According to PET-OMat-S (machine-learned potential), NiCaAsN (space group No. 129) has a formation energy of -0.67 eV/atom.